CsLiCd3O4 (space group Cm), (010) surface, 7.5 Å film; HSE06; valence band maximum below the vacuum level 5.34 eV